an isolated pair of neutral N and I atoms, lowest electronic state found, classical scattering by the repulsive part of the potential, by centre-of-mass energy by scalar-relativistic MP2 (remark: not checked against measurements) → diffusion cross section at 100 eV 3.15 Å², diffusion cross section at 300 eV 1.82 Å², diffusion cross section at 1000 eV 0.868 Å²
an isolated pair of neutral Zn and Ag atoms, lowest electronic state found, classical scattering by the repulsive part of the potential, by centre-of-mass energy by scalar-relativistic Hartree-Fock (remark: not checked against measurements) → diffusion cross section at 100 eV 4.41 Å², diffusion cross section at 300 eV 2.76 Å², diffusion cross section at 1000 eV 1.48 Å², diffusion cross section at 3000 eV 0.801 Å²
free pair of neutral boron and iridium atoms, energy: CM frame, scattering: classical, potential: repulsive part, state: lowest found by scalar-relativistic ωB97M-V (remark: not checked against measurements) → diffusion cross section at 100 eV 2.49 Å², diffusion cross section at 300 eV 1.50 Å², diffusion cross section at 1000 eV 0.730 Å², diffusion cross section at 3000 eV 0.334 Å²
free pair of neutral palladium and iridium atoms, energy: CM frame, scattering: classical, potential: repulsive part, state: lowest found by scalar-relativistic LDA (remark: not checked against measurements) → diffusion cross section at 100 eV 5.01 Å², diffusion cross section at 300 eV 3.38 Å², diffusion cross section at 1000 eV 2.02 Å², diffusion cross section at 3000 eV 1.15 Å²
free pair of neutral tin and rhenium atoms, energy: CM frame, scattering: classical, potential: repulsive part, state: lowest found by scalar-relativistic LDA (remark: not checked against measurements) → diffusion cross section at 100 eV 5.51 Å², diffusion cross section at 300 eV 3.59 Å², diffusion cross section at 1000 eV 2.08 Å², diffusion cross section at 3000 eV 1.18 Å²
an isolated pair of neutral Sb and Bi atoms, lowest electronic state found, classical scattering by the repulsive part of the potential, by centre-of-mass energy by scalar-relativistic MP2 (remark: not checked against measurements) → diffusion cross section at 100 eV 6.08 Å², diffusion cross section at 300 eV 4.03 Å²
an isolated pair of neutral Sb and Os atoms, lowest electronic state found, classical scattering by the repulsive part of the potential, by centre-of-mass energy by scalar-relativistic MP2 (remark: not checked against measurements) → diffusion cross section at 100 eV 5.60 Å², diffusion cross section at 300 eV 3.70 Å²
free pair of neutral boron and copper atoms, energy: CM frame, scattering: classical, potential: repulsive part, state: lowest found by scalar-relativistic PBE0 (remark: not checked against measurements) → diffusion cross section at 100 eV 1.79 Å², diffusion cross section at 300 eV 1.01 Å², diffusion cross section at 1000 eV 0.456 Å², diffusion cross section at 3000 eV 0.184 Å²
free pair of neutral nickel and rubidium atoms, energy: CM frame, scattering: classical, potential: repulsive part, state: lowest found by scalar-relativistic ωB97M-V (remark: not checked against measurements) → diffusion cross section at 100 eV 3.70 Å², diffusion cross section at 300 eV 2.36 Å², diffusion cross section at 1000 eV 1.34 Å², diffusion cross section at 3000 eV 0.691 Å²
free pair of neutral yttrium and hafnium atoms, energy: CM frame, scattering: classical, potential: repulsive part, state: lowest found by scalar-relativistic LDA (remark: not checked against measurements) → diffusion cross section at 100 eV 4.92 Å², diffusion cross section at 300 eV 3.19 Å², diffusion cross section at 1000 eV 1.82 Å², diffusion cross section at 3000 eV 1.02 Å²
free pair of neutral selenium and strontium atoms, energy: CM frame, scattering: classical, potential: repulsive part, state: lowest found by scalar-relativistic LDA (remark: not checked against measurements) → diffusion cross section at 100 eV 4.68 Å², diffusion cross section at 300 eV 2.82 Å², diffusion cross section at 1000 eV 1.48 Å², diffusion cross section at 3000 eV 0.782 Å²
an isolated pair of neutral Ti and Pt atoms, lowest electronic state found, classical scattering by the repulsive part of the potential, by centre-of-mass energy by scalar-relativistic PBE0 (remark: not checked against measurements) → diffusion cross section at 100 eV 4.11 Å², diffusion cross section at 300 eV 2.69 Å², diffusion cross section at 1000 eV 1.54 Å², diffusion cross section at 3000 eV 0.833 Å²
an isolated pair of neutral Sc and Xe atoms, lowest electronic state found, classical scattering by the repulsive part of the potential, by centre-of-mass energy by scalar-relativistic r²SCAN (remark: not checked against measurements) → diffusion cross section at 100 eV 5.12 Å², diffusion cross section at 300 eV 3.01 Å², diffusion cross section at 1000 eV 1.49 Å², diffusion cross section at 3000 eV 0.749 Å²
free pair of neutral nitrogen and selenium atoms, energy: CM frame, scattering: classical, potential: repulsive part, state: lowest found by scalar-relativistic MP2 (remark: not checked against measurements) → diffusion cross section at 100 eV 2.45 Å²
free pair of neutral zinc and palladium atoms, energy: CM frame, scattering: classical, potential: repulsive part, state: lowest found by scalar-relativistic MP2 (remark: not checked against measurements) → diffusion cross section at 100 eV 4.24 Å², diffusion cross section at 300 eV 2.68 Å², diffusion cross section at 1000 eV 1.45 Å²
free pair of neutral helium and tantalum atoms, energy: CM frame, scattering: classical, potential: repulsive part, state: lowest found by scalar-relativistic LDA (remark: not checked against measurements) → diffusion cross section at 100 eV 1.71 Å², diffusion cross section at 300 eV 0.893 Å², diffusion cross section at 1000 eV 0.384 Å², diffusion cross section at 3000 eV 0.155 Å²
neutral Br atom interacting with a second neutral Br atom in vacuum, energy: CM frame, scattering: classical, potential: repulsive part, state: lowest found by scalar-relativistic LDA (remark: not checked against measurements) → diffusion cross section at 100 eV 4.43 Å², diffusion cross section at 300 eV 2.71 Å², diffusion cross section at 1000 eV 1.45 Å², diffusion cross section at 3000 eV 0.761 Å²
free pair of neutral chlorine and krypton atoms, energy: CM frame, scattering: classical, potential: repulsive part, state: lowest found by scalar-relativistic Hartree-Fock (remark: not checked against measurements) → diffusion cross section at 100 eV 4.17 Å², diffusion cross section at 300 eV 2.42 Å², diffusion cross section at 1000 eV 1.14 Å², diffusion cross section at 3000 eV 0.545 Å²
an isolated pair of neutral Cl and Sc atoms, lowest electronic state found, classical scattering by the repulsive part of the potential, by centre-of-mass energy by scalar-relativistic r²SCAN (remark: not checked against measurements) → diffusion cross section at 100 eV 3.38 Å², diffusion cross section at 300 eV 1.97 Å², diffusion cross section at 1000 eV 0.909 Å², diffusion cross section at 3000 eV 0.399 Å²
an isolated pair of neutral Sc and Sr atoms, lowest electronic state found, classical scattering by the repulsive part of the potential, by centre-of-mass energy by scalar-relativistic LDA (remark: not checked against measurements) → diffusion cross section at 100 eV 4.22 Å², diffusion cross section at 300 eV 2.51 Å², diffusion cross section at 1000 eV 1.27 Å², diffusion cross section at 3000 eV 0.613 Å²
free pair of neutral chlorine and tin atoms, energy: CM frame, scattering: classical, potential: repulsive part, state: lowest found by scalar-relativistic PBE0 (remark: not checked against measurements) → diffusion cross section at 100 eV 4.33 Å², diffusion cross section at 300 eV 2.57 Å², diffusion cross section at 1000 eV 1.35 Å², diffusion cross section at 3000 eV 0.652 Å²
an isolated pair of neutral Ne and Kr atoms, lowest electronic state found, classical scattering by the repulsive part of the potential, by centre-of-mass energy by scalar-relativistic r²SCAN (remark: this method missed its lab check on noble gases' repulsion below 80 eV) → diffusion cross section at 100 eV 3.06 Å², diffusion cross section at 300 eV 1.75 Å², diffusion cross section at 1000 eV 0.852 Å², diffusion cross section at 3000 eV 0.382 Å²
free pair of neutral bromine and technetium atoms, energy: CM frame, scattering: classical, potential: repulsive part, state: lowest found by scalar-relativistic Hartree-Fock (remark: not checked against measurements) → diffusion cross section at 100 eV 4.78 Å², diffusion cross section at 300 eV 3.00 Å², diffusion cross section at 1000 eV 1.59 Å², diffusion cross section at 3000 eV 0.837 Å²
an isolated pair of neutral He and As atoms, lowest electronic state found, classical scattering by the repulsive part of the potential, by centre-of-mass energy by scalar-relativistic ωB97M-V (remark: not checked against measurements) → diffusion cross section at 100 eV 1.37 Å², diffusion cross section at 300 eV 0.660 Å², diffusion cross section at 1000 eV 0.247 Å², diffusion cross section at 3000 eV 0.0892 Å²
free pair of neutral manganese and xenon atoms, energy: CM frame, scattering: classical, potential: repulsive part, state: lowest found by scalar-relativistic PBE0 (remark: not checked against measurements) → diffusion cross section at 100 eV 4.66 Å², diffusion cross section at 300 eV 2.86 Å², diffusion cross section at 1000 eV 1.51 Å², diffusion cross section at 3000 eV 0.790 Å²
free pair of neutral beryllium and barium atoms, energy: CM frame, scattering: classical, potential: repulsive part, state: lowest found by scalar-relativistic r²SCAN (remark: not checked against measurements) → diffusion cross section at 100 eV 2.87 Å², diffusion cross section at 300 eV 1.48 Å², diffusion cross section at 1000 eV 0.644 Å², diffusion cross section at 3000 eV 0.262 Å²
free pair of neutral vanadium and arsenic atoms, energy: CM frame, scattering: classical, potential: repulsive part, state: lowest found by scalar-relativistic ωB97M-V (remark: not checked against measurements) → diffusion cross section at 100 eV 3.77 Å², diffusion cross section at 300 eV 2.30 Å², diffusion cross section at 1000 eV 1.16 Å², diffusion cross section at 3000 eV 0.583 Å²
free pair of neutral argon and osmium atoms, energy: CM frame, scattering: classical, potential: repulsive part, state: lowest found by scalar-relativistic PBE0 (remark: not checked against measurements) → diffusion cross section at 100 eV 4.17 Å², diffusion cross section at 300 eV 2.62 Å², diffusion cross section at 1000 eV 1.43 Å², diffusion cross section at 3000 eV 0.740 Å²
an isolated pair of neutral In and Tl atoms, lowest electronic state found, classical scattering by the repulsive part of the potential, by centre-of-mass energy by scalar-relativistic r²SCAN (remark: not checked against measurements) → diffusion cross section at 100 eV 5.87 Å², diffusion cross section at 300 eV 3.89 Å², diffusion cross section at 1000 eV 2.23 Å², diffusion cross section at 3000 eV 1.25 Å²
an isolated pair of neutral Si and Ar atoms, lowest electronic state found, classical scattering by the repulsive part of the potential, by centre-of-mass energy by scalar-relativistic MP2 (remark: not checked against measurements) → diffusion cross section at 100 eV 3.36 Å², diffusion cross section at 300 eV 1.77 Å², diffusion cross section at 1000 eV 0.766 Å², diffusion cross section at 3000 eV 0.323 Å²
free pair of neutral carbon and ruthenium atoms, energy: CM frame, scattering: classical, potential: repulsive part, state: lowest found by scalar-relativistic r²SCAN (remark: not checked against measurements) → diffusion cross section at 100 eV 2.30 Å², diffusion cross section at 300 eV 1.43 Å², diffusion cross section at 1000 eV 0.686 Å², diffusion cross section at 3000 eV 0.302 Å²
free pair of neutral oxygen and iridium atoms, energy: CM frame, scattering: classical, potential: repulsive part, state: lowest found by scalar-relativistic ωB97M-V (remark: not checked against measurements) → diffusion cross section at 100 eV 2.76 Å², diffusion cross section at 300 eV 1.75 Å², diffusion cross section at 1000 eV 0.942 Å², diffusion cross section at 3000 eV 0.460 Å²